First-principles data

[r2SCAN meta-GGA] orthorhombic ZnBa3O4 (space group Pnma, #62), (010) surface: surface energy σ = 0.52 J/m²
[r2SCAN meta-GGA] cubic Ru3Ge7 (space group Im-3m, #229), (321) surface: surface energy σ = 1.32 J/m²